Computed values

a silicon vacancy (V_Si) near the interface of SiO2 with (001)-oriented Si0.75Ge0.25 coherently strained to silicon (z = 3.3 Å into Si0.75Ge0.25, with z = 0 at interface 2, site surrounded by 1 Ge and 3 Si nearest neighbours) was studied in HSE06 (remark: one site in one model; this method missed its lab check), where its isotropic Si-29 hyperfine coupling of the atom with the most spin (charge state +1) equals -255.2 MHz.
Within r2SCAN+rVV10, the band of the bend of CH bonded to two C and Hf (mixed with the C-C stretch of CH bonded to two C and Hf; the highest in wavenumber of 6 such; 2 modes per cell) at the reacting site after the step O-H* + O-Hf(C5H5)(NMe2)2* → (O)2Hf(C5H5)(NMe2)* + HNMe2 (earlier: HfCp(NMe2)3 binds at O-H and loses NMe2 as HNMe2) on amorphous SiO2 with 4.1 OH/nm² (simulation cell of 1.5 nm²) (remark: one small patch, and a learned potential made the glass; the product may have lower forms) is found to have a share of the named motion in the band of 49 %.
the reaction Ti(NH3)Cp2* → TiCp2* + NH3* on N/Ti-terminated TiN(100) was studied in rev-vdW-DF2 (remark: the barrier may be far too high, as the path may not begin at the reactant's lowest pose), where its Ti-N distance in the transition state (breaking bond) equals 2.99 Å, its magnitude of the transition state's imaginary frequency (rigid slab) equals 89 cm-1, its net Bader charge on the adsorbate in the transition state equals -0.06 e and its zero-point correction to the forward barrier equals -0.01 eV.
the reaction MoO2I2* + AlH3* → AlH3I* + MoO2I* on Mo(110) was studied in r2SCAN+rVV10//rev-vdW-DF2 (remark: this method puts whole depositions too far uphill; a bond is so stretched that an adsorbate may be little more than its pieces), where its reaction energy (each species adsorbed separately) equals 0.47 eV.
Within ωB97M-V//r2SCAN+rVV10 with a CCSD(T) cluster correction, the etch step (*N)2(*NH)SiF + MeOH(g) → (*N)2SiF(OCH3)···*NH2 (MeOH adding across the Si-N back bond (to *NH)) on NH2/NH-terminated β-Si3N4(0001) (6.0 and 6.0 nm⁻², respectively) (cell area 1.50 nm²) (remark: r2SCAN+rVV10 missed its lab check on barriers) is found to have an activation barrier (from the adsorbed state) of 2.07 eV, a transition-state energy (relative to the separated reactants) of 1.60 eV and a reverse barrier of 0.92 eV.
a single Co adatom at an A step (with a square microfacet) of Al(111) was studied in r2SCAN+rVV10 (remark: the adatom is metastable, as it's lower once it enters or rearranges the surface), where its distance to the nearest Al atom (at the step's foot) equals 2.23 Å and its magnitude of its Hirshfeld spin moment (at the step's foot) equals 0.00 μB.
A C atom (in C4H9O; bonded to 2 H, O and C) of reacted butanal (turned into C4H9O (with H from the slab, on Si)) on H-terminated Si0.5Ge0.5(100)-(2×1) (one H per dimer atom) (surface coverage 0.82 nm⁻²) was studied in HSE06 ΔSCF on r2SCAN+rVV10 geometries (remark: not checked against measurements; one random arrangement of the alloy; other products may be lower), where its core-level C 1s binding-energy shift (relative to C bonded to H, O and C in gaseous butanal) equals -3.03 eV.
surface-bound CH2C(CH2)NH2 on aluminum-terminated θ-CuAl2(001) was studied in r2SCAN+rVV10//rev-vdW-DF2 (remark: the same calculation in rev-vdW-DF2 missed its lab check), where its formation energy (against CH4(g), NH3(g) and H2(g)) equals 2.50 eV.
Within optB88-vdW//rev-vdW-DF2, the reaction Ti(N(CH3)2)4* + H* → Ti(N(CH3)2)3* + HN(CH3)2* on Al-terminated Al3Ti(110) (remark: the same calculation in rev-vdW-DF2 missed its lab check; only an estimate, as no saddle converged) is found to have an activation barrier from the separately adsorbed reactants of 0.95 eV.
Within r2SCAN+rVV10, a C atom (in C2H3O2; bonded to 2 O and C) of reacted acetic acid (split into C2H3O2 (on Hf) and H (on O)) on bare, unpassivated (-111) surface of the monoclinic polymorph of HfO2 (surface coverage 0.76 nm⁻²) (remark: other products may be lower) is found to have a shortest bond length C-O of 1.26 Å, a longest bond length C-O of 1.28 Å, a bond length C-C of 1.49 Å and a height above the adsorbate-free surface's top heavy atom of 1.3 Å.
Within r2SCAN+rVV10, the Ru interstitial in 3R-MoS2 is found to have a Bader charge of the Ru atom (defect charge +2) of 0.73 e, a Bader charge of the Ru atom (defect charge +1) of 0.64 e, a Bader charge of the Ru atom (defect charge 0) of 0.55 e, a Bader charge of the Ru atom (defect charge -1) of 0.38 e and a Bader charge of the Ru atom (defect charge -2) of 0.31 e.
Within r2SCAN with HSE06 band edges, In on Li's site in ferroelectric LiTaO3 (space group R3c) (with the pure elements as reservoirs) (remark: not checked against measurements) is found to have a formation energy with Fermi level in mid gap of 0.97 eV and a most stable charge with Fermi level in mid gap of 2 e.
Within ωB97M-V//r2SCAN+rVV10, the reaction Al* + 3 F* + 2 Al(CH3)3(g) → Al vacancy + 3 AlF(CH3)2(g) at a top Al atom (originally bonded to 5 F) on α-AlF3(01-12) at its fivefold site (1.92 nm² cell) (remark: r2SCAN+rVV10 missed its lab check on which materials etch) is found to have an overall reaction energy per atom removed of 4.90 eV.
a free-standing (111) film of 5 cation layers cut from cubic P-43m ZrO2 (at -1.5% biaxial strain, bare, held to its symmetry) was studied in r2SCAN+rVV10 (remark: not checked against measurements; keeps its phase only while its symmetry is held), where its spacing between cation layers 1 and 2 (counted from the polarization's positive face) equals 2.951 Å, its spacing between cation layers 2 and 3 (counted from the polarization's positive face) equals 3.001 Å, its spacing between cation layers 3 and 4 (counted from the polarization's positive face) equals 3.004 Å and its spacing between cation layers 4 and 5 (counted from the polarization's positive face) equals 2.950 Å.
Within transition-state theory on rev-vdW-DF2//r2SCAN+rVV10, the reaction HfCpCl3 → C5H4Cl3Hf* + H* (by C-H scission; HfCpCl3 = trichloro(cyclopentadienyl)hafnium) at a full inhibitor layer of butanethiol (bound by BuSH → C4H9S* + ½ H2; 5.7 per nm²) on bare Ru(0001) slab (1.57 nm² supercell, gas pressure 10 Pa) (remark: not checked against measurements; from a constrained structure, not a true saddle; the final products' energy is unknown; the inhibitors move aside, over an unknown barrier; with estimated vibrations) is found to have a log10 of the net rate per site in s⁻¹, ignoring competing reactions (150 °C) of -64.1, a log10 of the net rate per site in s⁻¹, ignoring competing reactions (250 °C) of -52.2 and a log10 of the net rate per site in s⁻¹, ignoring competing reactions (350 °C) of -44.1.
Within LAK on r2SCAN geometries, an O atom (bonded to 1 In and 2 Ga; 2.90 Å from the defect) at interstitial H (charge +1; as a hydroxyl; nearest metals In at 2.5 Å, In at 2.7 Å, In at 2.7 Å, Zn at 2.7 Å and Ga at 2.7 Å) in a-InGaZnO4 obtained at a quenching rate of 3 K ps⁻¹ (remark: such values missed their lab check; a learned potential made the glass) is found to have a quadrupole coupling C_Q of ¹⁷O of 4.48 MHz.
AlMe3 adsorbed on Si(111) with one Cl on each top Si atom (coverage 0.87 per nm², reacted: split into AlC2H6Cl (with Cl from the surface, unbound) and CH3 (on Si), 1 Al-C bond opened) was studied in HSE06-D3//r2SCAN+rVV10 (remark: not checked against measurements; counts from the monomer, though the vapour can be largely dimers; other products may be lower), where its reactive adsorption energy from the gas (negative if exothermic) equals -1.50 eV.
Within DLPNO-CCSD(T)/CBS//B3LYP-D4 plus ωB97M-V/SMD solvation, aqueous-phase scission of the silicon–oxygen bond in Si(OSiH3)2(OH)-OH (a molecular model for SiO2) by HF (1 M etchant, 3 more waters treated explicitly, associative channel) (remark: this method missed its lab check; the change with temperature is unreliable) is found to have a log10 of the Eyring rate per bond in s⁻¹ (80 °C, 1 mol/L of etchant) of 1.1.
ZnEt2 adsorbed on Ir(111), with a quarter layer of O in fcc hollows (2×2) (coverage 0.98 per nm², reacted: split into ZnC2H5 (on Ir) and C2H5 (on Ir), 1 Zn-C bond opened) was studied in r2SCAN+rVV10, where its nonlocal dispersion term of the adsorption energy equals -0.70 eV.
A Ga atom (bonded to 4 O; 2.41 Å from the defect) at an O vacancy holding one H (charge +1; as H on metal; the missing O was bonded to 3 Ga; nearest metals Ga at 1.9 Å, Ga at 2.4 Å, Ga at 2.6 Å, Ga at 3.0 Å and Zn at 3.3 Å) in amorphous Ga-Zn oxide (Ga:Zn = 2:1) was studied in r²SCAN (remark: not checked against measurements; a learned potential made the glass; includes a lasting rearrangement of the glass; without the cell's charged background, about 0.2 eV higher per unit of positive charge; with the core hole its sign may differ), where its initial-state Ga 1s binding-energy shift (relative to its element's mean in the defect-free film) equals -0.18 eV and its initial-state Ga 1s binding-energy shift (relative to the same atom without the defect) equals 0.13 eV.
Within DLPNO-CCSD(T)/CBS//B3LYP-D4 plus ωB97M-V/SMD solvation, the aqueous cleavage of the Si-N bond of Si(OH)2F-NHSiH3 (a cluster model of silicon nitride) by HF2⁻ (3 further explicit waters, etchant at 1 mol/L, associative path) (remark: this method missed its lab check; ωB97M-V's Si-N barriers are far below those from measured etch rates) is found to have a Gibbs energy barrier at 25 °C (largest rise from the reactants or any minimum reached first) of 47.3 kJ/mol and a log10 of the Eyring rate per bond in s⁻¹ (25 °C, 1 mol/L of etchant) of 4.5.
Within rev-vdW-DF2//r2SCAN+rVV10, Si(nPr)Cl3 adsorbed on 4H-SiC(0001), with one OH on each top Si atom (coverage 1.02 per nm², intact) (remark: not checked against measurements; an idealized termination) is found to have an adsorption energy (negative if bound) of -0.47 eV.
Within rev-vdW-DF2, the band of the antisymmetric Si-Cl stretch of Cl bonded to Si (one mode per cell) at the reacting site after the step SiH2Cl2(g) → SiHCl2* + H* (at two bonded surface atoms (bare Ge and bare Ge)) on otherwise H-covered Ge(110) (1.4 nm² cell) (remark: the product may have lower forms) is found to have a harmonic wavenumber of 530 cm-1.
A C atom (in C4H12NSi; bonded to N and 3 C) of the adsorbed product of the step O-H* + SiH2(NHtBu)2 → O-SiH2(NHtBu)* + tBuNH2 on α-Al2O3 (0001) (hydroxylated, bridging OH: 15.3 nm⁻²) (surface coverage 0.73 nm⁻²) was studied in HSE06 ΔSCF on r2SCAN+rVV10 geometries (remark: not checked against measurements; the product may have lower forms), where its core-level C 1s binding-energy shift (relative to C bonded to N and 3 C in gaseous SiH2(NHtBu)2) equals -0.69 eV.
the isolated neutral H–Ru diatomic system (lowest electronic state found, unrestricted calculation) was studied in scalar-relativistic MP2 (remark: unlike r2SCAN's), where its net number of unpaired spins (0.05 Å apart) equals 1, its net number of unpaired spins (0.07 Å apart) equals 1, its net number of unpaired spins (0.1 Å apart) equals 1, its net number of unpaired spins (0.125 Å apart) equals 1, its net number of unpaired spins (0.15 Å apart) equals 1 and its net number of unpaired spins (0.2 Å apart) equals 1.
Within ωB97X-D3(BJ), gaseous SnClBr3 (name: tribromochlorotin) is found to have a zero-point energy of 0.106 eV, a lowest harmonic wavenumber of 66 cm-1 and a highest harmonic wavenumber of 408 cm-1.
W-site Na in amorphous W2C (averaged over sites) was studied in PBEsol on r2SCAN geometries (remark: not checked against measurements; a learned potential made the glass), where its substitution energy (against bulk Na and bulk W) equals 1.92 eV.
Within LAK + a wind-force scattering model, the jump of one matrix yttrium atom into an adjacent vacant yttrium site in yttrium silicide (YSi) (space group #63) (jump distance 3.84 Å, fractional displacement (0, 0, -1)) (remark: the same calculation in r2SCAN missed its lab check; its sign is often wrong in transition metals) is found to have an electron-wind coefficient K, the wind's effective charge times the resistivity (negative if pushed along the electron flow) (current along the jump) of -255 μΩ cm.
Within r²SCAN, wurtzite AlN co-doped with B (16.7% of cation sites) and Y (16.7% of cation sites) (fully relaxed Al32B8Y8N48 supercell, one special quasi-random structure) (remark: the same calculation in r2SCAN+rVV10 missed its lab check) is found to have an electromechanical coupling kt² of 8.5 %.
An O atom (bonded to 1 In, 1 Ga and 2 Zn; 3.18 Å from the defect) at an O vacancy holding two H (charge +2; as one H on metal and a hydroxyl; the missing O was bonded to 1 In, 2 Ga and 1 Zn; nearest metals Zn at 1.8 Å, In at 2.0 Å, Ga at 2.4 Å, Ga at 2.8 Å and Ga at 3.2 Å) in amorphous In-Ga-Zn-O (In:Ga:Zn = 1:2:1) was studied in r²SCAN (remark: not checked against measurements; a learned potential made the glass; includes a lasting rearrangement of the glass; without the cell's charged background, about 0.2 eV higher per unit of positive charge; with the core hole its sign may differ), where its initial-state O 1s binding-energy shift (relative to its element's mean in the defect-free film) equals -0.06 eV and its initial-state O 1s binding-energy shift (relative to the same atom without the defect) equals 0.21 eV.
H2O adsorbed on a full inhibitor layer of (dimethylamino)trimethylsilane (bound by SiMe3(NMe2) + H* → SiC3H9* + C2H7N; 2.7 per nm²) on native oxide of molybdenum, modeled as amorphous MoO3 with 4.1 OH per nm² (supercell area of 1.46 nm²) was studied in ωB97M-V//r2SCAN+rVV10 (remark: r2SCAN+rVV10 missed its lab check on layers' densities and losses; one patch of a glass that a learned potential made), where its molecular adsorption energy (negative if bound) equals -0.40 eV.
Within B2GP-PLYP-D3(BJ)//ωB97X-D3(BJ), the reaction TaF4(OH)(g) → TaF3(OH)(g) + F(g) (remark: not checked against measurements) is found to have a bond dissociation energy at 0 K of 6.05 eV.